First-principles data

crystal	space group	method	result
RbAg2PSe3S	Cm	r2SCAN+rVV10	principal EFG component V$_{zz}$ at the P site 0.62 ×10²¹ V/m²; asymmetry parameter of the electric field gradient at P 0.42; principal EFG component V$_{zz}$ at the S site 18.5 ×10²¹ V/m²; asymmetry parameter of the electric field gradient at S 0.53; S quadrupolar coupling magnitude 31.1 MHz; S NQR frequency ν$_{NQR}$ (highest line) 16.3 MHz
monoclinic Sr$_3$MoO$_6$	P2$_1$/c, No. 14	r²SCAN	principal EFG component V$_{zz}$ at the Mo site 2.03 ×10²¹ V/m²; asymmetry parameter of the electric field gradient at Mo 0.79; Mo quadrupolar coupling magnitude 1.08 MHz; Mo NQR frequency ν$_{NQR}$ (highest line) 0.296 MHz
orthorhombic Rb$_2$CuTaS$_4$	Fddd, No. 70	r2SCAN+rVV10	principal EFG component V$_{zz}$ at the Rb site 1.53 ×10²¹ V/m²; asymmetry parameter of the electric field gradient at Rb 0.74; Rb quadrupolar coupling magnitude 4.94 MHz; Rb NQR frequency ν$_{NQR}$ (highest line) 2.68 MHz; principal EFG component V$_{zz}$ at the Cu site -1.47 ×10²¹ V/m²; asymmetry parameter of the electric field gradient at Cu 0.45
rhombohedral MnRh$_3$Zn$_3$	R$\bar{3}$m, No. 166	r²SCAN	principal EFG component V$_{zz}$ at the Mn site 6.22 ×10²¹ V/m²; asymmetry parameter of the electric field gradient at Mn 0.00; Mn quadrupolar coupling magnitude 49.6 MHz; Mn NQR frequency ν$_{NQR}$ (highest line) 14.9 MHz; principal EFG component V$_{zz}$ at the Rh site 5.92 ×10²¹ V/m²; asymmetry parameter of the electric field gradient at Rh 0.15
trigonal BiPaMoO$_6$	P$\bar{3}$1c, No. 163	r²SCAN	principal EFG component V$_{zz}$ at the Bi site -5.08 ×10²¹ V/m²; asymmetry parameter of the electric field gradient at Bi 0.00; Bi quadrupolar coupling magnitude 51.8 MHz; Bi NQR frequency ν$_{NQR}$ (highest line) 8.63 MHz; principal EFG component V$_{zz}$ at the Mo site 14.4 ×10²¹ V/m²; asymmetry parameter of the electric field gradient at Mo 0.00
cubic Mg$_7$Au	Fm$\bar{3}$m, No. 225	r²SCAN	principal EFG component V$_{zz}$ at the Au site 0.00 ×10²¹ V/m²
rhombohedral NaAg$_2$RhF$_6$	R$\bar{3}$, No. 148	r²SCAN	principal EFG component V$_{zz}$ at the Na site 0.44 ×10²¹ V/m²; asymmetry parameter of the electric field gradient at Na 0.00; Na quadrupolar coupling magnitude 1.11 MHz; Na NQR frequency ν$_{NQR}$ (highest line) 0.553 MHz; principal EFG component V$_{zz}$ at the Ag site 6.44 ×10²¹ V/m²; asymmetry parameter of the electric field gradient at Ag 0.00
trigonal MgCdSeS	P3m1, No. 156	r2SCAN+rVV10	principal EFG component V$_{zz}$ at the Mg site -0.18 ×10²¹ V/m²; asymmetry parameter of the electric field gradient at Mg 0.00; Mg quadrupolar coupling magnitude 0.865 MHz; Mg NQR frequency ν$_{NQR}$ (highest line) 0.260 MHz; principal EFG component V$_{zz}$ at the Cd site 0.77 ×10²¹ V/m²; asymmetry parameter of the electric field gradient at Cd 0.00
Ba2NpO5	C2/c	r2SCAN+U	principal EFG component V$_{zz}$ at the Ba site 11.8 ×10²¹ V/m²; asymmetry parameter of the electric field gradient at Ba 0.23; Ba quadrupolar coupling magnitude 67.6 MHz; Ba NQR frequency ν$_{NQR}$ (highest line) 34.1 MHz
tetragonal RuZnSn	I4/mmm, No. 139	r²SCAN	principal EFG component V$_{zz}$ at the Ru site -5.39 ×10²¹ V/m²; asymmetry parameter of the electric field gradient at Ru 0.00; Ru quadrupolar coupling magnitude 59.9 MHz; Ru NQR frequency ν$_{NQR}$ (highest line) 18.0 MHz; principal EFG component V$_{zz}$ at the Zn site 9.94 ×10²¹ V/m²; asymmetry parameter of the electric field gradient at Zn 0.52
BaN2F	Pmmn	r²SCAN	principal EFG component V$_{zz}$ at the Ba site 1.26 ×10²¹ V/m²; asymmetry parameter of the electric field gradient at Ba 0.89; Ba quadrupolar coupling magnitude 7.22 MHz; Ba NQR frequency ν$_{NQR}$ (highest line) 4.06 MHz; principal EFG component V$_{zz}$ at the N site 5.01 ×10²¹ V/m²; asymmetry parameter of the electric field gradient at N 0.86
PbFeMo2O8	C2/m	r2SCAN+U	principal EFG component V$_{zz}$ at the Pb site -24.9 ×10²¹ V/m²; asymmetry parameter of the electric field gradient at Pb 0.04; principal EFG component V$_{zz}$ at the Fe site 20.1 ×10²¹ V/m²; asymmetry parameter of the electric field gradient at Fe 0.28; principal EFG component V$_{zz}$ at the Mo site 5.94 ×10²¹ V/m²; asymmetry parameter of the electric field gradient at Mo 0.01
monoclinic Zn$_2$SnCl$_6$	C2/c, No. 15	r2SCAN+rVV10	principal EFG component V$_{zz}$ at the Zn site 0.70 ×10²¹ V/m²; asymmetry parameter of the electric field gradient at Zn 0.68; Zn quadrupolar coupling magnitude 2.07 MHz; Zn NQR frequency ν$_{NQR}$ (highest line) 0.578 MHz; principal EFG component V$_{zz}$ at the Sn site -6.94 ×10²¹ V/m²; asymmetry parameter of the electric field gradient at Sn 0.54
Na2LiBiCl6	R3	r2SCAN+rVV10	principal EFG component V$_{zz}$ at the Li site 0.012 ×10²¹ V/m²; asymmetry parameter of the electric field gradient at Li 0.00; Li quadrupolar coupling magnitude 0.012 MHz; Li NQR frequency ν$_{NQR}$ (highest line) 0.006 MHz; principal EFG component V$_{zz}$ at the Bi site 0.39 ×10²¹ V/m²; asymmetry parameter of the electric field gradient at Bi 0.00
Hf2TiInN	P4/mmm	r²SCAN	principal EFG component V$_{zz}$ at the Hf site -31.0 ×10²¹ V/m²; asymmetry parameter of the electric field gradient at Hf 0.00; Hf quadrupolar coupling magnitude 2524 MHz; Hf NQR frequency ν$_{NQR}$ (highest line) 541 MHz; principal EFG component V$_{zz}$ at the Ti site -9.17 ×10²¹ V/m²; asymmetry parameter of the electric field gradient at Ti 0.00
orthorhombic MgZnGa$_2$	Pnma, No. 62	r²SCAN	principal EFG component V$_{zz}$ at the Mg site 0.40 ×10²¹ V/m²; asymmetry parameter of the electric field gradient at Mg 0.41; Mg quadrupolar coupling magnitude 1.93 MHz; Mg NQR frequency ν$_{NQR}$ (highest line) 0.561 MHz; principal EFG component V$_{zz}$ at the Zn site -1.77 ×10²¹ V/m²; asymmetry parameter of the electric field gradient at Zn 0.37